According to PBEsol ΔSCF on HSE06 geometries, an N atom (bonded to 1 H at 1.02 Å and 2 Si at 1.71 to 1.75 Å; 3.2 Å from the defect's centre; 2.2 Å into the amorphous Si3N4 from the interface at the N face (000-1) of GaN) at an N vacancy (charge +3; 5.3 Å into the amorphous Si3N4 from the interface at the N face (000-1) of GaN) in a stack of Si3N4 on the polar planes of GaN (remark: atoms' shifts narrowly missed their lab check; one small model of the interface; includes a wider rearrangement of the stack) has a ΔBE (N 1s, same atom, with defect minus without) of 0.50 eV, an initial-state term of ΔEB(N 1s) relative to the same atom in the defect-free model of 0.25 eV and a final-state (screening) contribution to the N 1s binding energy shift relative to the same atom in the defect-free structure of 0.25 eV.
According to DFT (r2SCAN), an O atom (bonded to 2 In and 1 Ga; 3.77 Å from the defect) at interstitial H (charge +1; as a hydroxyl; nearest metals Ga at 2.4 Å, Ga at 2.5 Å, In at 2.5 Å, Ga at 2.6 Å and In at 2.8 Å) in amorphous indium-gallium oxide (1:2 In:Ga) (remark: such values missed their lab check; a learned potential made the glass) has a ¹⁷O quadrupolar coupling constant C_Q of 4.24 MHz and a quadrupolar asymmetry parameter ηQ of 0.58.
At the r2SCAN on r2SCAN+rVV10 geometries level, a surface O atom (bonded to 2 H and Ge; donating an H bond to Cl, donating an H bond to O; 0.1 Å below the adsorbate-free surface's top heavy atom) beside reacted Cl2 (split into Cl (on Ge) and Cl (with no bond to the surface)) on dimerized Ge(100) (2×1) fully covered by OH/H pairs, one per dimer, with the OH groups in line along one side of the row (surface coverage 0.78 nm⁻²) (remark: other products may be lower) shows a net Bader charge of the oxygen atom in the ground state of -1.29 e and a Bader atomic charge q(O) in the core-hole final state, hole charge counted of -0.83 e.
At the rev-vdW-DF2 level, solid Pd(C8H8F6NO2)2 (C8H8F6NO2 has SMILES COCCN=C(C=C([O-])C(F)(F)F)C(F)(F)F) (molecular solid with P-1 symmetry, 2-formula-unit primitive cell, idealized ordered version of a disordered crystal) (remark: this method missed its lab check on differences between like compounds; this functional's sublimation energies depend on the pseudopotentials) shows a ΔH_sub(298 K) of 134.5 kJ/mol.
At the DD-r2SCAN level, a Ge-on-Y substitution (Ge_{Y}) in cubic Y2O3 (Y site in a shell of 6 O, mean radius 2.28 Å, charge states -1 and -2 with net moments of 0 μB and 1 μB respectively, the -1 state being metastable) (remark: the host also self-traps holes; such values missed their lab check) shows a vertical emission energy for radiative hole capture at charge state -2 of 4.03 eV.
According to HSE06 on r2SCAN geometries, an O atom (bonded to 2 In and 1 Ga; 3.20 Å from the defect) at interstitial H (charge -1; as H on metal; nearest metals In at 1.9 Å, In at 2.0 Å, In at 2.3 Å, Ga at 3.2 Å and In at 3.3 Å) in amorphous indium-gallium oxide (2:1 In:Ga) (remark: such values missed their lab check; a learned potential made the glass; usually not the lowest form at this charge) has a ¹⁷O quadrupolar coupling constant C_Q of 5.87 MHz.
According to PBEsol ΔSCF on r2SCAN+rVV10 geometries, a Cl atom (bonded to Si of the surface; one of 2 alike) of reacted AlCl3 (split into AlCl (on N) and 2 × Cl (on Si)) on adsorbate-free β-Si3N4(10-10) (surface coverage 0.76 nm⁻²) (remark: not checked against measurements; other products may be lower) has a Cl 2p3/2 core-electron binding energy shift (ΔCEBE) relative to Cl bound to Al in an isolated AlCl3 molecule of -0.98 eV.
At the r2SCAN on HSE06 geometries level, Rh on Al's site in α-Al2O3 in R-3c (charge -3, spin 1/2, about C1 symmetry, nucleus: O with 3 Al at 1.81 to 1.83 Å and 1 Rh at 2.05 Å, 2.05 Å from the atom with the most spin) (remark: this charge is never the stable one; in a test radical the isotropic part was over 25% off the all-electron value) shows a ¹⁷O A_iso of -6.13 MHz and an axial component of the ¹⁷O hyperfine tensor, (A∥ − A_iso)/2 of -5.87 MHz.
At the r2SCAN with half a core hole level, an O atom (neighbours In at 2.00 Å (which has 5 O), In at 2.12 Å (5 O), In at 2.15 Å (6 O)) in a-InGaZnO (In:Ga:Zn = 4:1:1) (defect-free, melt-quenched sample 6, broadened by 1 eV, energy scale aligned to the experimental peak of ZnO) (remark: such values missed their lab check; a learned potential made the glass) shows a photon energy at which the O K-edge absorption cross section first reaches 0.25 Mb of 530.95 eV, an O K-edge absorption centroid position in the 528–548 eV window of 538.64 eV, a 1st peak energy in O K-XANES (of 4 peaks) of 533.0 eV, an energy position of oxygen K-edge XANES peak 2 of 4 of 535.5 eV, a position of the 3rd of 4 oxygen K-edge X-ray absorption peaks of 538.3 eV and an E_peak (O K-edge XAS, peak 4 of 4) of 545.7 eV.
According to DFT (r2SCAN), an O atom (bonded to 2 In and 1 Ga; 2.82 Å from the defect) at two interstitial H from a split H2 (charge 0; as one H on metal and a hydroxyl; the metals nearest to either H are In at 1.8 Å, Ga at 2.3 Å, In at 2.7 Å, In at 2.7 Å and In at 2.8 Å) in amorphous indium-gallium oxide (1:1 In:Ga) (remark: not checked against measurements; a learned potential made the glass; with the core hole its sign may differ) has an initial-state oxygen 1s core-electron binding energy minus its mean value in the film without defects of -0.63 eV and an initial-state O 1s core-level binding energy shift relative to the same atom in the defect-free structure of -0.40 eV.
At the G₀W₀@r2SCAN + r2SCAN relaxation energies level, a Ti-on-Al substitution (Ti_{Al}) in ordered Ga0.875Al0.125As in F-43m (ordered alloy) (remark: spin-orbit coupling matters here, and is left out; less sure for a partly filled d or f shell; not converged with the cell's size; not checked against measurements) shows a (+1/0) charge transition level above the VBM of 0.84 eV.
According to all-electron r2SCAN ΔSCF on r2SCAN+rVV10 geometries, a Cl atom (bonded to Al) of gaseous aluminium monochloride (AlCl) (free gas-phase molecule) (remark: its lab check passed, but lacked some of these elements) has a Cl 2p3/2 core-electron binding energy shift (ΔCEBE) relative to Cl bound to H in an isolated HCl molecule of -1.91 eV.
At the DFT (PBEsol) level, the band of the antisymmetric deformation of CH3 bonded to N (mixed with the umbrella of CH3 bonded to N; the higher in wavenumber of 2 such; 15 modes per cell) at the reacting site after the step Ti(NMe2)4 → Ti(NMe2)3* + NMe2* on Ru(0001) (clean) (1.0 nm² supercell) (remark: such values missed their lab check in r2SCAN+rVV10; the product may have lower forms) shows an ω_harm (intensity-weighted mean) of 1407 1/cm.
At the DFT (PBEsol) level, the Co monomer on Cu(111) with a quarter of the first-layer atoms replaced by Mn (remark: not checked against measurements; a lower route may have been missed; the added element's arrangement is assumed) shows a lowest hopping diffusion barrier of 0.201 eV.
At the PBEsol ΔSCF on r2SCAN geometries level, a Sc-on-Hf substitution complexed with a C-on-O substitution (Sc_{Hf}–C_{O}) in ordered Hf0.5Zr0.5O2 in Pc (polar orthorhombic phase, Hf and Zr in alternate (001) planes, charge -1, on the O site with 2 Hf at 2.04 to 2.13 Å and 1 Zr at 2.17 Å, atom: O with 1 C at 1.53 Å, 1 Sc at 2.07 Å, 1 Zr at 2.11 Å and 1 Hf at 2.77 Å, 1.5 Å from the defect) (remark: such values missed their lab check) shows an O 1s BE shift referenced to the same crystallographic site in the pristine host of 0.97 eV and an O 1s BE shift referenced to the mean over O sites in the pristine host of 0.74 eV.
According to LAK on r2SCAN geometries, a Zn atom (bonded to 4 O; 2.76 Å from the defect) at an O vacancy (charge +2; the missing O was bonded to 1 Ga and 3 Zn; nearest metals Zn at 2.0 Å, Zn at 2.5 Å, Zn at 2.8 Å, Zn at 2.8 Å and Ga at 3.0 Å) in a-InGaZnO (In:Ga:Zn = 1:3:6) (remark: such values missed their lab check; a learned potential made the glass; includes a lasting rearrangement of the glass) has a zinc-67 quadrupolar coupling C_Q of 25.1 MHz.
At the DD-PBE0 level, (O2)_i in a-GaZnO (Ga:Zn = 5:1) (at a void-edge site hosting molecular O2 (S = 1) at q = 0, neither O coordinated to a metal, EF = EC, O2 gas reference) (remark: a learned potential made the glass; not checked against measurements, and a related check on crystals missed; without dispersion; one site in one model) shows a formation energy in charge state 0 of 1.18 eV, a formation energy in charge state -1 of -0.58 eV and a formation energy in charge state -2 of -1.97 eV.
According to r2SCAN with a full core hole, an O atom (neighbours Zn at 2.03 Å (which has 4 O), Zn at 2.06 Å (4 O), Zn at 2.11 Å (5 O), In at 2.38 Å (6 O)) in amorphous indium-zinc oxide (1:2 In:Zn) (defect-free, melt-quenched sample 1, broadened by 1 eV, energy scale aligned to the experimental peak of ZnO) (remark: not checked against measurements; a learned potential made the glass) has a cross section at the 1st of 2 maxima in the O K-edge NEXAFS spectrum of 1.20 Mb and a maximum cross-section σ_max of O K-edge absorption peak 2 of 2 of 0.78 Mb.
At the LAK on r2SCAN geometries level, a Ga atom (bonded to 4 O at 1.84 to 1.88 Å) in a-InGaZnO (In:Ga:Zn = 2:3:1) (defect-free, melt-quenched sample 4) (remark: such values missed their lab check; a learned potential made the glass) shows a gallium-71 quadrupolar coupling C_Q of 11.3 MHz.
According to HISS, a Cr-on-Ti substitution (Cr_{Ti}) in anatase TiO2 in I4_1/amd (μ_tot(q = +3) = 1 μB, μ_tot(q = +2) = 2 μB) (remark: the same atoms are lower as another defect; the spin is unsure; the host also self-traps holes; such barriers missed their lab check, and real ones can be far lower) has a hole capture barrier Eb (classical, CCD, initial charge state q = +2) of 0.09 eV and a ΔEb for h⁺ capture (Marcus), initial charge state +2 of 0.09 eV.
At the BEEF-vdW on rev-vdW-DF2 geometries level, an ordered monolayer of the carboxylic acid C7H5F9O2 (R-COOH → RCOO* + H*, R = 1H,1H,2H,2H-perfluorohexyl, H* on a surface anion) on bare (-111) surface of the monoclinic polymorph of ZrO2 (molecular coverage 3.38 nm⁻², 3 per periodic cell) (remark: not checked against measurements) shows a grafting energy per molecule from the vapour onto the ungrafted surface (favourable when negative) of -2.24 eV.
According to rev-vdW-DF2, an ordered monolayer of the thiol C7H8S (R-SH → RS* + H*, R = benzyl, H* on a surface anion) on clean AlN(10-10) (molecular coverage 3.24 nm⁻², 1 per periodic cell) (remark: this kind of calculation missed its lab check; such changes were mostly too negative) has a work function shift ΔΦ on coating (vacuum-level step, excluding band bending) of -0.74 eV.
According to optB88-vdW//rev-vdW-DF2, SiHCl2 adsorbed on Si-terminated NbSi2(10-12) precovered with 7.8 CH3 per nm² (1.53 nm² cell) (remark: the same calculation in rev-vdW-DF2 missed its lab check on clean surfaces; the surface itself rearranges; may include a further rebuilding of the surface) has a formation energy (gas-phase references: HCl, SiH4, H2) of -1.93 eV and a change in adsorption energy relative to the clean surface (positive = weaker binding) of 0.58 eV.
According to HISS + one-dimensional multiphonon theory with HSE06 coupling, an Ag-on-Mg substitution (Ag_{Mg}) in MgO in Fm-3m (μ_tot(q = 0) = 1 μB, μ_tot(q = -1) = 0 μB) (remark: from an extrapolated curve; other routes probably dominate; depends on where the coupling is taken; such values missed their lab check badly, and real capture can be far faster) has a direct MPE hole capture cross section at 300 K (initial charge -1) of 4.2e-23 cm².